Calculated properties

r2SCAN+rVV10 run on PdNiSe4 [P2/m, No. 10] finished: vertical distance between the top and bottom atoms of a layer = 2.64 Å, layer strain upon isolation from the bulk = -2.0 %, stacking period per layer in the parent crystal = 4.92 Å, distance of closest approach between atoms of different layers = 3.12 Å
r2SCAN with HSE06 band edges run on SnHfO4 [Cmmm, No. 65], interstitial Hf (Hf(i)) (remark: further charges may be stable) finished: (2+/4+) transition level above the valence band = 2.65 eV, (2+/4+) transition level below the conduction band = 1.47 eV